DFT results

Formula  Space group  Case  Method  Remark  Result  expt.
rhombohedral Cd$_2$SnGeO$_6$  R3, rhombohedral  neutral V$_{Sn}$ defect, 40-atom cell, chemical potentials of the pure elements  PET-OMat-S (machine-learned potential)  -  defect formation energy 8.81 eV  -
In4Se3S  C2/m  sheet, 2 layers  PBEsol+D3  -  electron affinity 4.53 eV  -
beta-Si3N4  P63/m  Bi substituting for Si, 1 in 12  PBE+D3  doubtful  net spin moment of the cell 0.500 μB; largest spin moment on one atom 0.091 μB  -
orthorhombic MgSiN$_2$  Pna2$_1$, orthorhombic  -  AM05  doubtful: it includes the strain energy of another functional's geometry  energy of formation -1.19 eV per atom  -
rhombohedral Ti$_2$CN(10-10)  R-3m, rhombohedral  4.4 Å slab  DFT (PBE)  -  density of states within about 0.2 eV of the Fermi level 0.768 states/eV per atom  -
Ge3SSeTe  Cm  (010) surface, 8.0 Å film  rev-vdW-DF2  -  ionization potential 5.14 eV  -
orthorhombic FeCoB  Ima2, orthorhombic  -  WC  -  density of states within about 0.4 eV of the Fermi level 0.838 states/eV per atom; spin polarisation near the Fermi level -29.35 %; largest spin moment on one atom 1.915 μB  -
trigonal Ag$_2$Cr$_3$Se$_4$S$_2$Te  P3, trigonal  -  DFT (PBEsol)  -  density of states within about 0.4 eV of the Fermi level 0.468 states/eV per atom; spin polarisation near the Fermi level 69.26 %; largest spin moment on one atom 0.696 μB  -
buetschliite (K$_2$CaC$_2$O$_6$)  -  Sr$_{K}$ defect, 1-in-8 replacement  DFT (PBEsol)  doubtful: it includes the strain energy of another functional's geometry  substitution energy 0.86 eV  -
tetragonal ordered Sn$_{0.2}$Si$_{0.8}$C  I-4, tetragonal  neutral C$_{Si}$ defect, 40-atom cell, chemical potentials of the pure elements  PET-OMat-S (machine-learned potential)  -  defect formation energy 3.69 eV  -
ScGe2NbO8  I-4m2  -  MACE-MPA-0+D3(BJ) (machine-learned potential)  -  volume 11.5 Å³ per atom  -
rhombohedral ordered W$_{0.5}$Mo$_{0.5}$S$_2$  R3m, rhombohedral  Sb$_{S}$ defect (site 4 of 4), 1-in-16 replacement  PBE+D3(BJ)  -  substitution energy 2.46 eV  -
trigonal Al$_3$P$_2$As(11-20)  P3m1, trigonal  7.8 Å slab  HSE06@PBE  -  calculated band gap 1.96 eV  -
monoclinic Hf$_3$Ta$_9$In$_{10}$  C2/m, monoclinic  -  DFT (r2SCAN)  doubtful: it includes the strain energy of another functional's geometry  energy of mixing from Ta6In5 and Hf6In5 in the P63/mmc structure -2.036 meV/atom  -
chalcostibite CuSbS$_2$(1 0 0)  -  12.0 Å slab  DFT (PBEsol)  -  electron affinity 4.84 eV  CuSbS2 (Pnma): electron affinity 3.43 eV (XPS)
orthorhombic Sn$_4$Si$_3$GeO$_{16}$  Imm2, orthorhombic  -  DFT (LDA)  doubtful: it includes the strain energy of another functional's geometry  energy of formation -2.19 eV per atom  -
tetragonal VTaC$_2$  P4/mmm, tetragonal  neutral vanadium on the Ta site, 32-atom cell, chemical potentials of the pure elements  MACE-MPA-0 (machine-learned potential)  -  defect formation energy 0.75 eV  -
W2SSe3  P2/m  sheet, 1 layer  PBE+D3(BJ)  -  calculated smallest direct gap 1.667 eV  -
hexagonal ordered Sn$_{0.5}$Ge$_{0.5}$(10-10)  P6$_3$mc, hexagonal  H-capped slab of thickness 7.4 Å  DFT (LDA)  -  distance between the film's outermost nuclei other than H 4.846 Å; shortest distance between two atoms other than H 2.597 Å  -
rhombohedral NaBiSSe(11-20)  R3m, rhombohedral  6.2 Å slab  HSE06@PBE  -  calculated band gap 1.39 eV  -
trigonal TiSeTe  P3m1, trigonal  freestanding sheet, 3 layers thick  PBE+rVV10L  doubtful  work function 4.80 eV  -
monoclinic SbNbS$_4$  P2/m, monoclinic  freestanding sheet, 2 layers thick  PBE+D3(BJ)  -  work function 5.57 eV  -
orthorhombic TiTaSi$_2$(1 0 0)  Immm, orthorhombic  7.1 Å slab  PW91  -  work function 4.07 eV  -
VCrCl6  -  sheet  DFT (PBE)  -  largest spin moment on one atom 2.714 μB; mean in-plane Young's modulus of the sheet 29.21 N/m  -
hexagonal WMoS$_2$Se$_2$  P-6m2, hexagonal  Re$_{Mo}$ defect, 1-in-4 replacement  PBE+D3(BJ)  -  substitution energy 1.81 eV  -
tetragonal TaWO$_4$  P-42$_1$m, tetragonal  -  DFT (r2SCAN)  -  energy of formation -2.45 eV per atom  -
trigonal ordered CdSe$_{0.5}$Te$_{0.5}$(11-20)  P3m1, trigonal  4.5 Å slab  PET-OMAD-S (machine-learned potential)  -  surface energy 0.22 J/m²  -
tetragonal SrHfO3  I4/mcm  Y substituting for Sr, 1 in 6  DFT (PBEsol)  -  substitution energy 1.67 eV  -
Cd3SSeTe  Imm2  neutral tellurium antisite on the sulfur site, 30-atom supercell, elemental reference states  DFT (LDA)  doubtful: it includes the strain energy of another functional's geometry  defect formation energy 0.17 eV  -
monoclinic Pt$_3$Ni$_5$Si$_8$  Pm, monoclinic  Au$_{Ni}$ defect (site 5 of 5), 1-in-10 replacement  DFT (r2SCAN)  -  density of states within about 0.4 eV of the Fermi level 0.299 states/eV per atom  -
Hf3Ru2  P-3  Co substituting for Ru (8-fold site), 1 in 12  DFT (PBEsol)  doubtful: it includes the strain energy of another functional's geometry  substitution energy -0.44 eV  -
In2Ga4P3As3  P1  -  DFT (PBEsol)  -  volume 23.0 Å³ per atom  -